Calculated properties

Compound, Space group, System, Theory, Remark, Surface energy [J/m²]
CeHf3O8 (cerium hafnium oxide), "P-1, #2", (1-12) surface plane, DFT (r2SCAN), -, 1.15
NaNbS6 (sodium niobium sulfide), "Cmcm, #63", (111) surface plane, DFT (r2SCAN), perhaps lowered by a distortion, 0.06
V-Mn-Fe compound V7Mn6Fe2, "I4/mmm, #139", (110) surface plane, DFT (r2SCAN), -, 2.31
Y2Ru3Ir, R-3m, (10-11) surface, DFT (r2SCAN), -, 2.03
Cu16Si7As2Se23, P1, (11-1) surface, DFT (r2SCAN), -, 0.38
Nb-Ir compound Nb3Ir, "P4/mmm, #123", (201) surface plane, DFT (r2SCAN), -, 2.54
AgSr4LiAs2Te2, "Pmmn, #59", (103) surface plane, r²SCAN+rVV10, -, 0.81
RbTiO2 (rubidium titanium oxide), "R-3m, #166", (10-11) surface plane, DFT (LDA), perhaps lowered by a distortion, 0.79
hexagonal La2O3, -, (01-12) surface plane, DFT (r2SCAN), -, 0.87
KTiO2(OH)·H2O, "P1, #1", (110) surface plane, DFT (r2SCAN), -, 0.28
Ni5AlSi, P4/mmm, (101) surface, DFT (r2SCAN), -, 2.23
Li2HgSn2F12 (lithium mercury tin fluoride), "P312, #149", (10-11) surface plane, r²SCAN+rVV10, -, 0.62
Ti-Ga compound Ti5Ga2, "Imma, #74", (001) surface plane, DFT-PBEsol, -, 2.07
Ba3AgN (barium silver nitride), "Pm-3m, #221", (100) surface plane, DFT-PBEsol, perhaps lowered by a distortion, 0.26
PdCs2GeO4, "P42/m, #84", (112) surface plane, DFT (r2SCAN), -, 0.36
Pt-Sn compound Pt3Sn, "P-6m2, #187", (0001) surface plane, DFT (r2SCAN), -, 1.14
Sc-Co-Ga compound Sc2Co3Ga, "P63/mmc, #194", (20-23) surface plane, DFT (r2SCAN), -, 1.92
Zn4Be16Se19 (zinc beryllium selenide), "I-4, #82", (100) surface plane, r²SCAN+rVV10, perhaps lowered by a distortion, 1.14
Rb7Sc6O12 (rubidium scandium oxide), "P-62m, #189", (0001) surface plane, r²SCAN+rVV10, -, 0.20
ordered Ta0.2Nb0.8C, "Immm, #71", (010) surface plane, DFT (r2SCAN), -, 1.59
CuHg2AlSe4 (copper mercury aluminum selenide), "I-4, #82", (101) surface plane, r²SCAN+rVV10, may be polar, 0.52
RbOCN, "Ima2, #46", (100) surface plane, DFT (r2SCAN), -, 0.26
Ti-Ni-Cu compound TiNiCu2, "I4/mmm, #139", "(111) surface plane, non-spin-polarized", DFT (r2SCAN), -, 2.10
ordered Sn0.75Ge0.25O2, "P2/m, #10", (20-1) surface plane, DFT (r2SCAN), -, 1.30